Ca2PdIn in P4/mmm, #123, (110) slab, d_slab = 7.4 Å; LDA; electronic density of states near the Fermi level (within about 0.2 eV): 0.781 states/eV per atom
Sr2Ni3 in Immm, #71, (100) slab, d_slab = 6.3 Å; LDA; electronic density of states near the Fermi level (within about 0.2 eV): 1.233 states/eV per atom
Sc5AsSe4 in Immm, #71; rev-vdW-DF2; electronic density of states near the Fermi level (within about 0.2 eV): 0.521 states/eV per atom
MgCuAs in P3m1, #156; r²SCAN; electronic density of states near the Fermi level (within about 0.2 eV): 0.095 states/eV per atom